orthorhombic Ir5Pt [Cmmm], ε_biax = +2% in the (001) plane by GGA-PBEsol => cell volume per atom 14.5 Å³ per atom
trigonal CaVZnF6 [P312], ε_biax = +3.6% in the (0001) plane by GGA-PBEsol => cell volume per atom 13.3 Å³ per atom
InScO3 [R3c] by GGA-PBEsol => bulk modulus B 175 GPa
trigonal KAsS2 [P-3m1] by GGA-PBEsol => frequency of the lowest Γ-point optical mode (negative values denote imaginary frequencies) 46.03 1/cm, mean high-frequency relative permittivity 10.15, zero-frequency electronic refractive index (directional average) 3.186
hexagonal PtS2 [P63mc] by r2SCAN+rVV10 => frequency of the lowest Γ-point optical mode (negative values denote imaginary frequencies) 27.88 1/cm
cubic GeF4 [I-43m], pressurized to 1 GPa by DD-RSH-CAM => calculated smallest direct gap 13.67 eV
tetragonal Pb5S2Se3 [I4/mmm], ε_biax = -1.5% in the (001) plane by GW (G0W0@HSE06) => calculated band gap 0.69 eV
orthorhombic Cs2PdSe2 [Immm] by r2SCAN+D3(BJ)-ATM => ε(0) 9.1
MnP-type WP [Pnma], ε_biax = +1.5% in the (001) plane by r²SCAN => frequency of the lowest Γ-point optical mode (negative values denote imaginary frequencies) 122.8 1/cm
rhombohedral Ga4AlP5 [R3m] by rMS-RPBEl => harmonic mean of the directional hole effective masses 0.254 mₑ
rhombohedral InGa6P7 [R3m], (0001)-plane biaxial strain: +2%, cell clamped out of plane by MACE-MPA-0 (machine-learned potential) => frequency of the lowest Γ-point optical mode (negative values denote imaginary frequencies) 40.65 1/cm
rhombohedral MnTiF6 [R-3] by rev-vdW-DF2 (remark: doubtful: it includes the strain energy of another functional's geometry) => formation energy from the elements -3.10 eV per atom